compound & space group & case & method & remark & result \\
\hline
clean TiN(100) & - & Si atom (bonded to O and 3 C) of intact adsorbed SiMe3(OMe), adsorbed at a surface density of 0.86 × 10¹⁴ per cm² & PBEsol ΔSCF on r²SCAN+rVV10 geometries & its lab check passed, but had no case like this; the hole is probably overscreened in this small cell & core-level Si 2p3/2 binding energy (from the Fermi level, calibrated to one measured line) 102.63 eV \\
InGaZnO4 & P2/m & interstitial N, Ga and Zn ordered in rows, charge +3, C1 symmetry, atom: the defect's N, with 2 O and 1 In as neighbours & r²SCAN & further local modes may be missing & single-atom (Einstein) wavenumber (stiffest axis, with all other atoms held) 1061 cm-1; single-atom (Einstein) wavenumber (middle axis, with all other atoms held) 988 cm-1; single-atom (Einstein) wavenumber (softest axis, with all other atoms held) 406 cm-1 \\
an adlayer of CO on Pt(111) & - & 1.29 nm² cell & optB88-vdW//rev-vdW-DF2 & - & mean adsorption energy per adsorbate (negative if bound) (0.8 per nm²) -1.82 eV; mean adsorption energy per adsorbate (negative if bound) (2.3 per nm²) -1.75 eV; mean adsorption energy per adsorbate (negative if bound) (4.7 per nm²) -1.72 eV; mean adsorption energy per adsorbate (negative if bound) (7.0 per nm²) -1.68 eV; mean adsorption energy per adsorbate (negative if bound) (9.3 per nm²) -1.58 eV; mean adsorption energy per adsorbate (negative if bound) (11.7 per nm²) -1.36 eV \\
gas-phase dissociative ionization e⁻ + Ga(NEtMe)2 → Ga(NEtMe)⁺ + NEtMe + 2 e⁻ & - & - & PBE0-D3(BJ)//ωB97X-D3(BJ) & not checked against measurements & thermochemical threshold energy at 0 K 8.18 eV \\
free-standing (210) slab of antipolar orthorhombic (Pbca) ZrO2 with 7 cation layers & - & indexing cell: 10.1 × 5.3 × 5.1 Å, adsorbates: none & r²SCAN on r²SCAN+rVV10 geometries & not checked against measurements & surface energy (mean of both faces) 1.71 J/m2; energy relative to the bulk monoclinic (P21/c) phase 605.1 meV per cation; energy of the crystal that it was cut from relative to the bulk monoclinic (P21/c) phase 39.8 meV per cation; magnitude of the difference between its faces' vacuum levels 0.13 eV \\
bare Ru(0001) & - & reaction HfCl4 → HfCl4* (between the inhibitors) at a full inhibitor layer of ethanol (bound by EtOH → C2H5O* + ½ H2; 5.7 per nm²), 1.57 nm² cell & r²SCAN+rVV10 & not checked against measurements; the inhibitors move aside, over an unknown barrier; the top may be a constrained point on the way into the layer & transition-state energy (relative to the separated reactants) -0.17 eV; activation barrier (from the adsorbed state) 0.05 eV \\
gaseous Ga(CF3) & - & name: (trifluoromethyl)gallium & binary-encounter-Bethe (BEB) theory on Hartree-Fock orbitals with an ωB97M-V threshold & not checked against measurements & electron-impact ionization rate coefficient (Maxwellian electrons, kT = 2 eV) 2e-16 m³/s; electron-impact ionization rate coefficient (Maxwellian electrons, kT = 3 eV) 1.3e-15 m³/s; electron-impact ionization rate coefficient (Maxwellian electrons, kT = 5 eV) 7.6e-15 m³/s; electron-impact ionization rate coefficient (Maxwellian electrons, kT = 10 eV) 4e-14 m³/s \\
monoclinic hafnium oxide & - & point defect Ir_Hf, spin state with total moment 1 μB for defect charge -2 and 0 μB for defect charge -3 & HSE06 & one charge is never the lowest (negative U); such energies were too low in their lab check & vertical emission energy if radiative (electron capture at charge -2) 0.59 eV; vertical photoionization energy (electron release from charge -3) 2.53 eV \\
Nb(CH3O)_ads → Nb_ads + CH3O_ads step on the Si-terminated NbSi2(10-12) surface & - & - & r²SCAN+rVV10//rev-vdW-DF2 & the same calculation in rev-vdW-DF2 missed its lab check; the surface itself rearranges; a much lower path may exist; an earlier saddle may be higher & activation barrier from the adsorbed reactant 1.11 eV \\
SiO2 on Si3N4 & - & Si atom (bonded to 3 O at 1.65 to 1.67 Å and 1 Si at 2.63 Å; 1.4 Å from the defect's centre; 1.8 Å into the amorphous SiO2 from the interface) at an O vacancy (charge 0; 2.7 Å into the amorphous SiO2 from the interface) in a stack & PBEsol ΔSCF on HSE06 geometries & atoms' shifts narrowly missed their lab check; one small model of the interface; the frozen core made Si's shifts 12% too large in test molecules & core-level Si 2p binding-energy shift (relative to the same atom without the defect) -0.68 eV; initial-state part of the Si 2p shift (relative to the same atom without the defect) -0.05 eV; final-state (screening) part of the Si 2p shift (relative to the same atom without the defect) -0.63 eV \\
amorphous indium gallium zinc oxide with an atomic ratio of In:Ga:Zn = 1:3:6 & - & Zn atom (bonded to 4 O at 1.93 to 2.04 Å), sample 1, generated by quenching, no defect introduced & r²SCAN & such values missed their lab check; a learned potential made the glass & quadrupole coupling C_Q of ⁶⁷Zn -15.0 MHz; field-gradient asymmetry η 0.60 \\
amorphous Al2O3 with 7.2 OH/nm² & - & trimethylaluminium adsorbed on a full inhibitor layer of (dimethylamino)trimethylsilane (bound by SiMe3(NMe2) + H* → SiC3H9* + C2H7N; 2.7 per nm²), less one molecule per cell,, simulation cell cross-section 1.11 nm² & optB88-vdW//r²SCAN+rVV10 & not checked against measurements; one patch of a glass that a learned potential made; the slab has a lower form & molecular adsorption energy (negative if bound) -1.84 eV \\
the fourth transition state in the aqueous cleavage of the Si-N bond of Si(NH2)2F-NHSiH3 (a cluster model of silicon nitride) by HF2⁻ with NH4⁺ & - & 3 further explicit waters, etchant at 1 mol/L, its parts already together, associative path; at this point: H transfer & B3LYP-D4/C-PCM & - & Si-N distance (bond to the leaving group) 1.919 Å; magnitude of the imaginary frequency 38 cm-1 \\
amorphous SiO2 with 4.1 OH/nm² & - & reaction O-[C5H13O2Si]* + Mo(NtBu)2(NMe2)2 → O-Mo(NtBu)2(NMe2)* + [C5H13O2Si]NMe2 (Mo(NtBu)2(NMe2)2 = bis(tert-butylimido)bis(dimethylamido)molybdenum) at a full inhibitor layer of trimethoxy(propyl)silane (bound by Si(nPr)(OMe)3 + H* → SiC5H13O2* + CH4O; 2.8 per nm²), less one molecule per cell,, simulation cell cross-section 1.45 nm² & rev-vdW-DF2//r²SCAN+rVV10 & not checked against measurements; an unconfirmed saddle; one patch of a glass that a learned potential made; the slab has a lower form & transition-state energy (relative to the separated reactants) 1.65 eV; activation barrier (from the adsorbed state) 2.50 eV \\
trigonal tellurium & - & point defect Al_i, dopant-favourable growth limit, μ_Al − μ_Al(elemental) = -1.34 eV & r²SCAN+rVV10 with HSE06 band edges & an unsure finite-size correction; a lower state may be missing; not checked against measurements & formation energy with Fermi level at valence band top (charge +3) 1.23 eV; formation energy with Fermi level at valence band top (charge +2) 1.51 eV; formation energy with Fermi level at valence band top (charge +1) 1.74 eV; formation energy with Fermi level at valence band top (charge 0) 2.20 eV; formation energy with Fermi level at valence band top (charge -1) 2.84 eV; formation energy with Fermi level in mid gap 2.04 eV \\
amorphous indium gallium zinc oxide with an atomic ratio of In:Ga:Zn = 2:1:2 & - & O atom (bonded to 2 In and 1 Ga; 3.39 Å from the defect) at an O vacancy holding one H (charge -1; as H on metal; the missing O was bonded to 1 In, 1 Ga and 1 Zn; nearest metals Ga at 1.9 Å, Zn at 1.9 Å, In at 2.2 Å, In at 3.5 Å and Ga at 3.5 Å) & r²SCAN & such values missed their lab check; a learned potential made the glass; it may ionize in a larger cell; metals trap two of the electrons, and in HSE06 such forms are almost never as stable as charge +1 & quadrupole coupling C_Q of ¹⁷O 5.49 MHz; field-gradient asymmetry η 0.17 \\
diamond-cubic germanium & #227 & N_Ge-S_Ge associate, at the measured lattice, charge +1, C3v symmetry, local vibrational mode: the only one, 2-fold degenerate & RPBE & - & harmonic wavenumber (64-site cell, one k-point) 568 cm-1 \\
the gas-phase dissociation NbFCl3 → NbCl3 + F & - & - & CCSD(T)//ωB97X-D3(BJ) & not checked against measurements & bond dissociation energy at 0 K 5.57 eV \\
an isolated pair of neutral N and Bi atoms & - & lowest electronic state found, classical scattering by the repulsive part of the potential, N striking Bi at rest, by laboratory energy & scalar-relativistic r²SCAN & not checked against measurements & nuclear stopping cross section (at 107 eV) 41.7 eV Å²; nuclear stopping cross section (at 320 eV) 73.9 eV Å²; nuclear stopping cross section (at 1067 eV) 123 eV Å²; nuclear stopping cross section (at 3201 eV) 174 eV Å² \\
H-terminated Al0.25Ga0.75N(0001) apart from the reaction site & - & reaction NH3(g) + CH3* → NH2* + CH4(g) (exchange with a surface group; the molecule's H atom bonds to the surface group's C atom, and the rest of the molecule stays on the surface) at a surface Ga atom, three out of four top-layer atoms carry H, as does an Ga next to the site, 1.04 nm² simulation cell & r²SCAN+rVV10 & one random arrangement of the alloy & zero-point correction to the activation barrier (from the adsorbed state) -0.17 eV; zero-point correction to the transition-state energy (relative to the separated reactants) -0.02 eV; zero-point correction to the adsorption energy before reaction 0.15 eV; zero-point correction to the reaction energy (from the separated reactants to the separated products) 0.05 eV \\
CH3CH2NHCH3/NiSi(111) with mixed Ni/Si termination & - & - & optB88-vdW//rev-vdW-DF2 & the same calculation in rev-vdW-DF2 missed its lab check & adsorption energy (negative if bound) -1.60 eV; formation energy (against CH4(g), NH3(g) and H2(g)) 0.83 eV \\
clean Cu(111) & - & reaction OctPO3H2 → C8H18O3P* + H* (by O-H scission; OctPO3H2 = octylphosphonic acid), A = 1.48 nm², P = 10 Pa & transition-state theory on r²SCAN+rVV10 & this method missed its lab check on sticking probabilities; crowded by its periodic images & Arrhenius activation energy of the reaction from the adsorbed state (250 °C) 0.46 eV; log10 of the prefactor of the reaction from the adsorbed state in s⁻¹ (250 °C) 13.4; log10 of the rate constant of the reaction from the adsorbed state in s⁻¹ (250 °C) 8.9; log10 of the reverse rate constant in s⁻¹ (250 °C) 4.2; log10 of the reaction probability per collision (250 °C) 0.0 \\
sixfold-coordinated site on GaF3(01-12) & - & reaction GaCl3* → Ga vacancy + GaCl3(g) at a top Ga atom (originally bonded to 6 F), 2.01 nm^2 surface supercell & r²SCAN+rVV10 & not checked against measurements; a state may be metastable & desorption energy of the etch product 2.94 eV \\
adlayer of Cp on Mo/Si-terminated tetragonal MoSi2(110) & - & cell cross-section 1.25 nm^2 & rev-vdW-DF2 & not checked against measurements & mean formation energy per adsorbate (0.8 per nm², against CH4(g) and H2(g)) 4.84 eV; mean formation energy per adsorbate (1.6 per nm², against CH4(g) and H2(g)) 4.94 eV; mean formation energy per adsorbate (2.4 per nm², against CH4(g) and H2(g)) 4.97 eV; mean formation energy per adsorbate (3.2 per nm², against CH4(g) and H2(g)) 5.14 eV; mean formation energy per adsorbate (4.0 per nm², against CH4(g) and H2(g)) 5.50 eV; mean formation energy per adsorbate (4.8 per nm², against CH4(g) and H2(g)) 5.75 eV \\
the gas-phase dissociation MoO2ClI⁻ → MoOClI + O⁻ & - & - & ωB97M-V//ωB97X-D3(BJ) & not checked against measurements; unsure, as CCSD(T) disagrees & dissociation energy at 0 K 7.18 eV \\
α-Zn3P2 & P42/nmc & - & rev-vdW-DF2 & - & highest phonon frequency, without LO-TO splitting 351 cm-1; zero-point energy 0.032 eV/atom; vibrational entropy at 298 K per mole of formula units 187.1 J/(mol K) \\
the gas-phase dissociative ionization e⁻ + Si(SiH3)F2 → Si(SiH3)F + F⁺ + 2 e⁻ & - & - & r²SCAN-D4//ωB97X-D3(BJ) & not checked against measurements & thermochemical threshold energy at 0 K 23.19 eV \\
amorphous In-Ga-Zn oxide (In:Ga:Zn = 5:1:3) & - & O atom (bonded to 3 In and 1 Zn at 1.98 to 2.22 Å), defect-free, quenched sample 3 & r²SCAN & such values missed their lab check; a learned potential made the glass & quadrupole coupling C_Q of ¹⁷O 1.74 MHz; field-gradient asymmetry η 0.56 \\
Fe–Ir pair (neutral atoms, isolated) & - & lowest-energy state found, with respect to the isolated atoms & scalar-relativistic CCSD(T) & not checked against measurements; lacks spin-orbit coupling, which matters here; less sure, as one determinant describes the pair poorly & interaction energy (2 Å apart) -2.092 eV \\
gaseous Si(CH3)3(OSiH2OSiH2OCH3) & - & - & ωB97X-D3(BJ) & - & dipole moment 1.14 D \\
deposition of solid Mo from gaseous MoCl4 and HCOOH by MoCl4 + 2 HCOOH → Mo + 2 CO2 + 4 HCl, with all other species gaseous & - & - & ωB97M(2) with measured sublimation enthalpies & the same calculation in ωB97M-V missed its lab check & reaction enthalpy at 298 K -0.65 eV \\
Fe–La pair (neutral atoms, isolated) & - & lowest state found, V(r)/(Z_1Z_2e²/4πε_0r) & scalar-relativistic r²SCAN & not checked against measurements & screening function (0.3 Å apart) 0.126; screening function (0.35 Å apart) 0.0984; screening function (0.4 Å apart) 0.0787; screening function (0.45 Å apart) 0.0626; screening function (0.5 Å apart) 0.0495; screening function (0.6 Å apart) 0.0320 \\